DFT results

At the r2SCAN with HSE06 band edges level, As on the S site (AsS) in Al5As3S3 [Pmm2, #25] (2h position, fractional coordinates 0.5, 0.34, 0.27) shows an emission FWHM at room temperature for electron capture in charge state 0 of 0.41 eV.
According to r2SCAN with HSE06 band edges, Zn on Li's site in CsLiSO4 [Pnma] (remark: The perfect crystal gains by a distortion that a defect or a carrier set off in another calculation, so it is probably unstable at 0 K, and these numbers are for the undistorted form) has an emission bandwidth at room temperature for hole capture by a center of charge -1 of 0.84 eV.
According to r2SCAN with HSE06 band edges, N incorporated on the O sublattice (NO) in ILi2O6Sc [R3, #146] (9b position, fractional coordinates 0.01, 0.38, 0.45) has an emission bandwidth at room temperature for hole capture by a center of charge -1 of 0.70 eV.
According to r2SCAN with HSE06 band edges, Mo incorporated on the vanadium sublattice (Mo_V) in yttrium vanadate (YVO4) [I41/amd, #141] (remark: further charges may be stable) has an emission bandwidth at room temperature for hole capture by a center of charge 0 of 0.73 eV.